First-principles data

Q: What does MACE-MPA-0 (machine-learned potential) give for epsilon-Fe₅Al₈?
A: The ΔEf is -0.28 eV/atom.

Q: What does SevenNet-0 (machine-learned potential) give for Al3 Rh2(101̄0) [P3̄m1, trigonal] (film 10.8 angstroms in thickness)?
A: The surface energy is 2.01 J/m2.

Task: estimate the DFT-PBEsol result for Ag3 Ge1 Si2 Y3 [P31m, trigonal].
Answer: near-Fermi-level density of states (DOS, window half-width ≈ 0.4 eV) 0.200 states/eV per atom

Q: What does GLLB-SC give for an atomically thin sheet of Pt1 S4 Se2 Sn2 [Cm, monoclinic] (1-layer)?
A: The electron effective mass m* is 0.84 m₀.

Task: estimate the r²SCAN+D3(BJ) result for neutral Te_Se (site 6 of 7) in Mo1 Se7 Te1 W3 [Pm, monoclinic] (relative to the pure elements, supercell of 24 atoms).
Answer: formation energy E_f 0.83 eV

Q: What does DFT-HSE06 give for As2 Ga4 In1 Sb3(100) [I4̄m2, tetragonal] (film 6.4 angstroms in thickness)?
A: The computed Eg (direct) is 0.626 eV.

Task: estimate the BEEF-vdW result for Ag1 Ba2 Si1(112̄0) [R3m, rhombohedral] (film 9.1 angstroms in thickness) (remark: doubtful: it includes the strain energy of another functional's geometry).
Answer: surface energy 0.50 J/m2

Q: What does r²SCAN+rVV10 give for Sr_Hf in scheelite HfGeO₄ (sublattice concentration 1/4)?
A: The net spin magnetisation per cell is 2 μ_B and the maximum local spin moment is 0.272 μ_B.